Calculated properties

| crystal | case | method | remark | ΔE_seg for the most stable segregation site, bulk Cu substitutional reference (negative = attractive) [eV] |
|---|---|---|---|---|
| chlorine at the Σ19 (331)[1-10] symmetric tilt grain boundary in face-centered cubic copper | one solute atom per 1.11 nm² | r2SCAN | this method missed its lab check | -1.02 |